Simulation summary

Calculations on CsTe2O6 (space group Fd-3m) with r2SCAN yield a DOS within ~0.4 eV of E_F of 0.056 states/eV per atom. Calculations on NbV5Fe2 (space group I4/mmm) with OFR2 yield a DOS within ~0.4 eV of E_F of 0.789 states/eV per atom. Calculations on the U-Fe-Ga compound UFeGa5 (space group P4/mmm) with r2SCAN yield a DOS within ~0.4 eV of E_F of 0.845 states/eV per atom, a spin polarization around the Fermi energy of -12.59 % and a maximum spin magnetic moment on a single atom of 1.040 μB. With r2SCAN, we obtain for a Ta substitutional on Nb (Ta_Nb) in Ti-Nb-Ru compound TiNbRu2 (space group P4/mmm) (substitution level 1/8) (remark: doubtful: the cells may differ in a second way, such as a distortion that only some of them made, so their differences needn't come from the stated change) a DOS within ~0.4 eV of E_F of 0.709 states/eV per atom. With vdW-DF3-opt2, we obtain for the Y-Zn-Al compound Y2Zn2Al (space group P4/mbm) a DOS within ~0.4 eV of E_F of 0.833 states/eV per atom. Calculations on neutral C at an interstitial site (C_i) in ordered InTa0.5Nb0.5N2 (space group P-6m2) (32 atoms per supercell) with r2SCAN yield a DOS within ~0.4 eV of E_F of 0.076 states/eV per atom. With HSE06, we obtain for a Hg substitutional on In (Hg_In) (site 1 of 3) in Sr-In compound Sr2In3 (space group C2/m) (substitution level 1/18) a DOS within ~0.4 eV of E_F of 0.595 states/eV per atom. With HSE06, we obtain for Nb3Au (space group Pm-3n) a DOS within ~0.4 eV of E_F of 0.921 states/eV per atom. With PBEsol, we obtain for Mo substituting for Ga in L12 Fe3Ga (space group Pm-3m) (1 in 8) (remark: doubtful) a DOS within ~0.4 eV of E_F of 0.785 states/eV per atom, a spin polarization around the Fermi energy of -24.17 %, a total magnetization of the cell of 51.19 μB and a maximum spin magnetic moment on a single atom of 2.295 μB. Calculations on Co5Ga (space group C2/m) with HSE06 yield a DOS within ~0.4 eV of E_F of 0.288 states/eV per atom, a spin polarization around the Fermi energy of -20.07 % and a maximum spin magnetic moment on a single atom of 2.185 μB. With PBEsol, we obtain for copper aluminum germanide (Cu9Al2Ge) (space group P4/mmm) a DOS within ~0.4 eV of E_F of 0.297 states/eV per atom. Calculations on a Ta substitutional on Y (Ta_Y) (11-fold site) in yttrium nickel antimonide (Y6NiSb2) (space group P-62m) (substitution level 1/18) with PBEsol yield a DOS within ~0.4 eV of E_F of 1.099 states/eV per atom and a maximum spin magnetic moment on a single atom of 0.000 μB.